With r²SCAN, we obtain for Cu3 Ni6 Zn1 in #8 a Fermi-level DOS projected onto Ni 3d orbitals (per eV per Ni atom) of 1.07, a Fermi-level DOS projected onto Cu 3d orbitals (per eV per Cu atom) of 0.17 and a Fermi-level DOS projected onto Zn 3d orbitals (per eV per Zn atom) of 0.010.
With r²SCAN, we obtain for Ag3 Ga3 Mg10 in #189 a Fermi-level DOS projected onto Ag 4d orbitals (per eV per Ag atom) of 0.021, a Fermi-level DOS projected onto Ga 4s orbitals (per eV per Ga atom) of 0.047 and a Fermi-level DOS projected onto Ga 4p orbitals (per eV per Ga atom) of 0.54.